L12 TaRh3, Ru_Ta defect, 1 in 8 by r2SCAN+SOC => substitution energy 3.44 eV
Rb2GeCl4Br2 (space group I4/mmm, No. 139), S_Cl defect, 1 in 16 by DFT (PBEsol) => substitution energy 2.50 eV
La2PbSnO6 (space group R3, No. 146), P_O defect (3-fold site), 1 in 24 by DFT (PBEsol) => substitution energy 4.85 eV
Ti2Rh (space group I4/mmm, No. 139), Sr_Rh defect, 1 in 9 by r2SCAN+SOC => substitution energy 6.34 eV
tetragonal SrTiO3 (space group I4/mcm), C substituting for O (4-fold site), 1 in 24 by DFT (PBEsol) => substitution energy 8.74 eV
WAl5 (space group P6322, No. 182), Zn_Al defect (site 1 of 3), 1 in 40 by HSE06 hybrid DFT (remark: doubtful: it includes the strain energy of another functional's geometry) => substitution energy 0.57 eV
γ-Li3PS4, N_S defect (site 2 of 3), 1 in 16 by r2SCAN meta-GGA => substitution energy 2.29 eV
BaAuSbTe3 (space group P21/m, No. 11), Bi_Te defect (next to 1 Au and 2 Sb), 1 in 12 by HSE06 hybrid DFT => substitution energy 1.26 eV